Formula	Space group	System	Theory	E_vac − EF [eV]
(10-10)-oriented Ag2 Ga1 Pd1 Y4 surface	No. 166	5.8 Å thick	r2SCAN+D3(BJ)+SOC	3.27